r²SCAN+D3(BJ) gives SeTeW in P-3m1 a formation enthalpy of -0.3 eV/atom.

PBEsol predicts that CuIn₆Sb₂ in P-62c has a formation enthalpy of 0.1 eV/atom.

PET-OMat-S (machine-learned potential) predicts that ordered HfFeIrAl₀.₅Ga₀.₅ in P-4m2 has a formation enthalpy of -0.7 eV/atom.

PBEsol predicts that Nb₃Zn₂ in I4/mmm has a formation enthalpy of 0.1 eV/atom.